{"formula": "N substituting for O, with H added, near the a-HfO2/a-In2O3 interface", "case": "0.6 Å deep in a-In2O3, measured from interface 1", "xc": "DFT-r2SCAN", "remark": "one site in one model; a metastable level in HSE06; the glass itself may hold the carrier; the passivant doesn't stay bonded at the defect; includes a wider rearrangement of the stack; its depth differs with its charge; the same calculation in HSE06 missed its lab check", "+2/+1 CTL referenced to the VBM of amorphous In2O3 [eV]": 0.90}